crystal  symmetry  case  functional  result
VRh  Cmmm  uniaxial ε_[001] = +1.6%, ε_⊥ = 0  r²SCAN  mean distance to the nearest neighbour 2.485 Å; shortest distance from V to its first shell of neighbours 2.331 Å; longest distance from V to its first shell of neighbours 2.832 Å
BaBSe3  P1  on the lattice of BaBS3  GGA-PBEsol  mean distance to the nearest neighbour 2.201 Å; mean distance from the Se site to its first shell of neighbours 1.995 Å
Co4PtAl5  P4/mmm  strained +1.12% in shear between [110] and [001]  r²SCAN  mean distance to the nearest neighbour 2.460 Å; shortest distance from Pt to its first shell of neighbours 2.660 Å; longest distance from Pt to its first shell of neighbours 2.805 Å
BiTeF  P3m1  uniaxial ε_[11-20] = +1.6%, ε_⊥ = 0  HSE06+D3  mean distance to the nearest neighbour 2.676 Å; shortest distance from F to its first shell of neighbours 2.520 Å; longest distance from F to its first shell of neighbours 2.555 Å
V4CN3  Pmm2  on the lattice of Ta4CN3  r²SCAN  mean distance to the nearest neighbour 2.224 Å; mean distance from the V site to its 6 nearest neighbours 2.234 Å
ZrPbPtS6  P3m1  lattice parameters set to ZrSnPtS6 values  r²SCAN+rVV10  mean distance to the nearest neighbour 2.531 Å; mean distance from the Pb site to its 6 nearest neighbours 2.633 Å
AlZr3  P-6m2  lattice parameters set to MgZr3 values  r²SCAN  mean distance to the nearest neighbour 3.135 Å; mean distance from the Al site to its 12 nearest neighbours 3.154 Å
Ba2CaO3  C2/c  strained +1.2% in shear between [001] and [010]  r²SCAN  mean distance to the nearest neighbour 2.321 Å; shortest distance from O to its first shell of neighbours 2.183 Å; longest distance from O to its first shell of neighbours 2.252 Å
AgSc2AsSe2  I-4m2  lattice parameters set to AgGa2AsSe2 values  r²SCAN  mean distance to the nearest neighbour 2.496 Å; mean distance from the Sc site to its 4 nearest neighbours 2.505 Å
Ga5P3As2  Imm2  on the lattice of In5P3As2  r²SCAN  mean distance to the nearest neighbour 2.559 Å; mean distance from the Ga site to its 4 nearest neighbours 2.593 Å
SrLaAuGa  F-43m  lattice parameters set to CaLaAuGa values  r²SCAN  mean distance to the nearest neighbour 3.214 Å; mean distance from the Sr site to its 8 nearest neighbours 3.214 Å
Mo5Ru3  Cmmm  lattice parameters set to Ta5Ru3 values  r²SCAN  mean distance to the nearest neighbour 2.652 Å; mean distance from the Mo site to its 8 nearest neighbours 2.755 Å
CaZn4Se4Te  Imm2  strained +4.5% in shear between [100] and [010]  r²SCAN  mean distance to the nearest neighbour 2.530 Å; shortest distance from Ca to its first shell of neighbours 2.798 Å; longest distance from Ca to its first shell of neighbours 2.800 Å
In2NiCu  P4/mmm  lattice parameters set to Mg2NiCu values  r²SCAN  mean distance to the nearest neighbour 2.643 Å; mean distance from the In site to its 14 nearest neighbours 2.833 Å
3R-tungsten disulfide  R3m  strained +6.75% in shear between [11-20] and [0001]  HSE06+D3  mean distance to the nearest neighbour 2.389 Å; shortest distance from W to its first shell of neighbours 2.388 Å; longest distance from W to its first shell of neighbours 2.393 Å
InAl4SbAs4  Imm2  +1.5% biaxial strain in (001), no Poisson relaxation  r²SCAN  mean distance to the nearest neighbour 2.536 Å; shortest distance from As to its first shell of neighbours 2.500 Å; longest distance from As to its first shell of neighbours 2.648 Å
CuInBi  P63mc  lattice parameters set to AuInBi values  r²SCAN  mean distance to the nearest neighbour 2.803 Å; mean distance from the Cu site to its 7 nearest neighbours 2.890 Å
delta′-Ti2N  I41/amd  +2% biaxial strain in the (001) plane, other dimensions held  r²SCAN  mean distance to the nearest neighbour 2.043 Å; shortest distance from N to its first shell of neighbours 2.043 Å; longest distance from N to its first shell of neighbours 2.113 Å
vanadium disulfide (VS2)  P63/mmc  lattice parameters set to NbS2 values  r²SCAN+D3(BJ)  mean distance to the nearest neighbour 2.396 Å; mean distance from the V site to its 6 nearest neighbours 2.396 Å
RhIr2Mg3  P4/mmm  lattice parameters set to RhNi2Mg3 values  r²SCAN  mean distance to the nearest neighbour 2.632 Å; mean distance from the Ir site to its 14 nearest neighbours 2.811 Å
La4PAsSb2  P2/m  uniaxial ε_[001] = +1%, ε_⊥ = 0  r²SCAN  mean distance to the nearest neighbour 3.141 Å; shortest distance from As to its first shell of neighbours 3.118 Å; longest distance from As to its first shell of neighbours 3.134 Å
Y2TiNbGe2  P-4m2  lattice parameters set to Sc2TiNbGe2 values  r²SCAN  mean distance to the nearest neighbour 2.743 Å; mean distance from the Y site to its 5 nearest neighbours 2.877 Å
SrLa  P-6m2  on the lattice of CaLa  r²SCAN  mean distance to the nearest neighbour 3.784 Å; mean distance from the Sr site to its 12 nearest neighbours 3.831 Å
BaPd2Sn  R-3m  lattice parameters set to BaRh2Sn values  r²SCAN  mean distance to the nearest neighbour 2.840 Å; mean distance from the Pd site to its 6 nearest neighbours 2.757 Å